First-principles data

Task: estimate the r2SCAN result for 197Au Mössbauer spectroscopy of AuPd6Te (space group Fm-3m).
Answer: quadrupole splitting (QS) at the Au site 0.00 mm/s